{"formula": "Ru(C6H6)(chd) adsorbed on Al-terminated RuAl(100)", "case": "chd: 1,3-cyclohexadiene", "xc": "optB88-vdW//rev-vdW-DF2", "remark": "the same calculation in rev-vdW-DF2 missed its lab check", "binding energy to the surface (negative if bound) [eV]": -0.75, "formation energy with Ru(s), CH4(g) and H2(g) as reference states [eV]": 12.98}
{"formula": "dissociative electron capture by gaseous ReOF to give ReF⁻ and atomic oxygen", "xc": "r2SCAN-D4//ωB97X-D3(BJ)", "remark": "not checked against measurements", "0 K thermochemical limit for the reaction [eV]": 5.93}
{"formula": "porous low-k organosilicate glass (SiCOH) with two methyl groups per three Si atoms (simulated as Si27C18O45H54)", "case": "one Kr atom", "xc": "r2SCAN on r2SCAN+rVV10 geometries", "remark": "not checked against measurements; the glass is a bond-switching model; in some cells what the saddle joins is unconfirmed, or a lower path may be missing, or the top is approximate, as no saddle converged", "median permeation barrier over 5 cells (highest point on the lowest-barrier path through the glass, relative to the free gas) [eV]": 0.05, "migration barrier from the lowest-energy site to the highest saddle point on the most favorable path through the glass, median across 5 simulation cells [eV]": 0.10}
{"formula": "hydroxylated wurtzite ZnO(0001), with 5.6 bridging OH per nm², after replacing 0.9 OH per nm² by Cl", "case": "1.08 nm² cell", "xc": "rev-vdW-DF2//r2SCAN+rVV10", "remark": "a rebuilt layer, which a real surface needn't reach; the polar slab has an unscreened field", "ΔV_vac relative to the unmodified surface, referenced to the bulk-like potential in the slab interior [eV]": 0.70}
{"formula": "Al(CH3)3I* → Al(CH3)3* + I* on Mo(110)", "xc": "r2SCAN+rVV10//rev-vdW-DF2", "remark": "this method puts whole depositions too far uphill; an adsorbate has partly split; a pose with a barely broken bond is lower", "ΔE of reaction with adsorbates at infinite separation [eV]": -1.36}
{"formula": "gaseous TiCp2(NH2)2", "xc": "PBE0-D3(BJ)", "shortest Ti-C distance, centre to ligand [Å]": 2.400, "longest titanium-carbon distance from centre to ligand [Å]": 2.421, "Ti-N bond length (central atom to ligand) [Å]": 1.958, "IAO charge on the central Ti [e]": 1.28, "net atomic charge of the central titanium atom by Bader partitioning [e]": 1.97}
{"formula": "bare TiN(100) surface", "case": "ordered monolayer of the thiol C10H5F17S (R-SH → RS* + ½ H2, R = 1H,1H,2H,2H-perfluorodecyl), 3.2 molecules per nm², 2 per cell", "xc": "rev-vdW-DF2", "remark": "this kind of calculation missed its lab check", "monolayer thickness (top atom of the uncoated surface to top atom of the molecules, excluding H) [Å]": 12.9}
{"formula": "zinc-blende GeSi", "sg": "F-43m", "case": "Co on Ge's site, with the pure elements as reservoirs", "xc": "r2SCAN with HSE06 band edges", "remark": "not checked against measurements", "E_form (EF at midgap) [eV]": 1.74, "most stable charge state with the Fermi level at midgap [e]": 0.00}
{"formula": "the gas-phase reaction NiI2 → NiI + I", "xc": "a collision-limit estimate on PBE0-D3(BJ)", "remark": "not checked against measurements; spin-orbit coupling is treated only roughly", "maximum possible log10 k∞ at 200 °C, k∞ in s⁻¹": -10.3, "maximum possible log10 k∞ at 300 °C, k∞ in s⁻¹": -5.6, "maximum possible log10 k∞ at 400 °C, k∞ in s⁻¹": -2.3}
{"formula": "methylated amorphous SiO2 (a model of SiOCH), with 2.8 Si-CH3 and 1.4 OH per nm²", "case": "reaction O-H* + Ru(cymene)(chd) → O-Ru(chd)(cymene·H)* (Ru(cymene)(chd) = (1,3-cyclohexadiene)(p-cymene)ruthenium) at a full inhibitor layer of acetic acid (bound by AcOH + OH* → C2H3O2* + H2O; 0.7 per nm²), 1.45 nm² cell", "xc": "r2SCAN+rVV10", "remark": "not checked against measurements; one patch of a glass that a learned potential made; the slab may have a lower form", "E(adsorbed products) − E(separated reactants) [eV]": 0.65}
{"formula": "amorphous InGaZnO_x (In/Ga/Zn molar ratio 3/1/2)", "case": "In atom (bonded to 5 O at 2.05 to 2.33 Å), defect-free, quenched sample 5", "xc": "HSE06 on r2SCAN geometries", "remark": "such values missed their lab check, which had only other elements; a learned potential made the glass", "QCC C_Q for In-115 [MHz]": 287}
{"formula": "rutile SnO2", "sg": "P42/mnm", "case": "Bi on Sn's site, charge -1, atom: Bi with 6 O at 2.22 to 2.27 Å, part of the defect", "xc": "HSE06 ΔSCF on r2SCAN geometries", "remark": "such values missed their lab check, which had only other elements; the frozen core may make Bi's shifts too large", "Bi 4f core-level binding energy shift relative to substitutional Bi on the Sn site in charge state +1 [eV]": -2.45}